DFT results

SiHN(C(CH₃)(NCH₃))(CH₃) adsorbed on Ni/Si-terminated NiSi(010) (axes b < a < c) by r²SCAN+rVV10//rev-vdW-DF2 (remark: the same calculation in rev-vdW-DF2 missed its lab check) -> formation energy (against CH4(g), NH3(g), SiH4(g) and H2(g)) 2.13 eV
H adatom on Al-terminated RuAl(100) at an H precoverage of 14.9 nm⁻², surface cell area 1.07 nm² by optB88-vdW//rev-vdW-DF2 (remark: the same calculation in rev-vdW-DF2 missed its lab check on clean surfaces) -> formation energy (against H2(g)) -0.24 eV, change in adsorption energy from the clean surface (positive if weaker) 0.00 eV
a-In-Zn-O (In:Zn = 2:1) containing an Cl_i defect, at a site where it relaxes in charge state -1 to a chloride ion with one Cl–Zn bond of 2.51 Å and two Cl–In bonds of 2.63 and 2.71 Å, Fermi level at the CBM, relative to ½Cl₂ by DD-PBE0 (remark: a learned potential made the glass; not checked against measurements; one site in one model) -> formation energy (charge -1) -0.69 eV
H_i near HfO₂/In-terminated InP(001), 0.5 Å into the amorphous HfO2 from interface 2, the lower cation-terminated (001) face of InP against HfO2, bonded to 1 H at charge +1, bonded to 1 Hf + 1 In at charge -1, Fermi level at the VBM of InP, against H2 molecules by HSE06 (remark: one site in one model; the defect moves or rebonds away from this site; a charge may be bound only by the small cell; not checked against measurements) -> formation energy (charge 0) 0.24 eV
O-vacancy defect near the interface between SiO₂ and GaN(11̄00), molecular O₂ reference state, Fermi level at E_v of GaN, site bonded to 2 Si lying 4.5 Å into amorphous SiO₂ from interface 1 by HSE06 (remark: one site in one model; not converged with the cell's size; not checked against measurements) -> formation energy (charge +2) 3.52 eV
hydrogen interstitial close to the amorphous Al₂O₃/amorphous In₃GaZn₂O₈ interface, 6.8 Å from interface 2 in a-In₃GaZn₂O₈, bonded to 1 O for q = +1 and to 1 In + 1 Zn for q = -1, E_F at the VBM of a-In₃GaZn₂O₈, relative to H₂ molecules by r2SCAN (remark: one site in one model; its depth differs with its charge; not checked against measurements) -> formation energy (charge -1) 2.44 eV
oxygen interstitial close to the amorphous Al₂O₃/amorphous SiO₂ interface, 0.7 Å into the amorphous SiO2 from interface 2, bonded to 1 Al + 1 Si at charge +1, bonded to 1 Al + 1 Si at charge -2, Fermi level at the VBM of amorphous Al2O3, against O2 molecules by r2SCAN (remark: one site in one model; the defect moves or rebonds away from this site; not checked against measurements) -> formation energy (charge +1) 1.70 eV
adsorbed acetylacetonato complex Rh(C₂H₄)(acac) on Rh(100), acac: acetylacetonate by r²SCAN+rVV10//rev-vdW-DF2 (remark: the same calculation in rev-vdW-DF2 missed its lab check) -> formation energy (against Rh(s), CH4(g), H2O(g) and H2(g)) 5.52 eV
C-for-Si substitution in the near-interface region of SiO₂ on polar-oriented 4H-SiC, 1.3 Å into the amorphous SiO2 from interface 2, the C face, (000-1), of 4H-SiC against SiO2, at a site bonded to 4 O, Fermi level at the VBM of 4H-SiC, against graphite and Si by HSE06 (remark: one site in one model; involves a charge that breaks a bond of the interface's own; not checked against measurements) -> formation energy (charge -1) 8.94 eV
OCCH₂CO(ads) on Ir(100) by rev-vdW-DF2 (remark: this method missed its lab check) -> formation energy (against H2O(g), CH4(g) and H2(g)) 3.09 eV
Al(CH3) adsorbed on Al/Cu-terminated η2-CuAl(001) (axes b < c < a) by r²SCAN+rVV10//rev-vdW-DF2 (remark: the same calculation in rev-vdW-DF2 missed its lab check) -> formation energy (against Al(s), CH4(g) and H2(g)) 0.53 eV
Mo vacancy near the interface of a-SiO₂ on single-layer MoS₂, 3.1 Å into the monolayer MoS2 from interface 2, at a site bonded to 6 S, Fermi level at the VBM of monolayer MoS2, against bcc Mo by HISS (remark: one site in one model; includes a wider rearrangement of the stack; not converged with the cell's size; a hybrid's energy for a metal is a doubtful reference; not checked against measurements) -> formation energy (charge +1) 7.61 eV
oxygen interstitial close to the amorphous Al₂O₃/amorphous InGa₃Zn₂O₈ interface, 2.4 Å into amorphous Al₂O₃ from interface 1, bonded to 3 Al + 1 O at charge 0 and to 4 Al at charge -2, E_F at the VBM of amorphous InGa₃Zn₂O₈, relative to O₂ molecules by r2SCAN (remark: one site in one model; not checked against measurements) -> formation energy (charge 0) 0.68 eV, formation energy (charge -1) 2.16 eV, formation energy (charge -2) 3.46 eV
AlClI₃ adsorbed on the Al/Cu-terminated (101) surface of θ-CuAl₂ by r²SCAN+rVV10//rev-vdW-DF2 (remark: the same calculation in rev-vdW-DF2 missed its lab check; some starts fell apart, so it may be short-lived) -> formation energy (against Al(s), HCl(g), HI(g) and H2(g)) -5.78 eV
AlH(CH₃) on Al/Sc-terminated Al₃Sc(111) with preadsorbed acac (2.5 nm⁻²), 2.03 nm² cell, acac: acetylacetonate by r²SCAN+rVV10//rev-vdW-DF2 (remark: the same calculation in rev-vdW-DF2 missed its lab check on clean surfaces) -> formation energy (against Al(s) and CH4(g)) -0.51 eV
near-interface Ga vacancy, SiO₂ on the polar faces of Al₀.₂₅Ga₀.₇₅N, 0.8 Å into the Al0.25Ga0.75N from interface 1, the metal face, (0001), of Al0.25Ga0.75N against SiO2, at a site bonded to 3 N + 1 O, Fermi level at the VBM of Al0.25Ga0.75N, against α-Ga by r2SCAN (remark: one site in one model; includes a wider rearrangement of the stack; not checked against measurements) -> formation energy (charge +2) 3.40 eV, formation energy (charge +1) 4.78 eV, formation energy (charge 0) 6.43 eV, formation energy (charge -2) 9.40 eV